| Compound | Symmetry | System | Method | Remark | Result |
|---|---|---|---|---|---|
| Zr6PdIn | Pm-3 | - | SCAN+rVV10 | - | density of states within about 0.2 eV of the Fermi level 1.081 states/eV per atom |
| ZnIr₂V | P4/mmm | - | HSE06 | - | density of states within about 0.2 eV of the Fermi level 0.476 states/eV per atom; mean Fermi velocity 6.142 10⁵ m/s; shear modulus (Hill average) 98.27 GPa; Young's modulus (Hill average) 258.2 GPa; elastic constant C11 382.8 GPa; elastic constant C12 135.8 GPa |
| Pb₅C₄Ge | I4̄m2 | biaxial ε_∥ = +1%, (001) plane | r²SCAN | - | density of states within about 0.2 eV of the Fermi level 0.151 states/eV per atom; energy relative to the unstrained cell 1.495 meV/atom; mean in-plane stress, positive in tension 1.114 GPa |
| MgHfPd2 | Fm-3m | - | rSCAN | - | density of states within about 0.2 eV of the Fermi level 0.545 states/eV per atom; mean Fermi velocity 6.359 10⁵ m/s |
| CoYLa | Immm | at 6 gigapascals | PBEsol | doubtful: the average over energy may be far from the value at the Fermi level itself, and can even change the other way | density of states within about 0.2 eV of the Fermi level 0.905 states/eV per atom |
| InZn2 | I4/mmm | - | HSE06 | - | density of states within about 0.2 eV of the Fermi level 0.266 states/eV per atom |
| Al₂Pt₃Sc | P4/mmm | - | HSE06 | - | density of states within about 0.2 eV of the Fermi level 0.336 states/eV per atom |
| In₂AgSrGe | I4mm | - | PBEsol | - | density of states within about 0.2 eV of the Fermi level 0.248 states/eV per atom; shear modulus (Hill average) 21.36 GPa; Young's modulus (Hill average) 56.78 GPa; elastic constant C11 68.19 GPa; elastic constant C12 56.36 GPa; elastic constant C13 35.76 GPa |
| AuMoZr₂ | Fm3̄m | biaxial ε_∥ = +2%, (001) plane | HISS | - | density of states within about 0.2 eV of the Fermi level 0.736 states/eV per atom; mean Fermi velocity 4.016 10⁵ m/s; energy relative to the unstrained cell 11.49 meV/atom; mean in-plane stress, positive in tension 4.818 GPa |
| YScAu2Ge2 | P3m1 | -0.8% biaxial strain in the (0001) plane | MS-B86bl | doubtful: the average over energy may be far from the value at the Fermi level itself, and can even change the other way | density of states within about 0.2 eV of the Fermi level 0.344 states/eV per atom |
| PdCaAs | P6̄m2 | - | HSE06 | - | density of states within about 0.2 eV of the Fermi level 0.364 states/eV per atom; mean Fermi velocity 7.908 10⁵ m/s |
| PtMoSe₄ | P6̄m2 | - | LDA+SOC | - | density of states within about 0.2 eV of the Fermi level 0.527 states/eV per atom |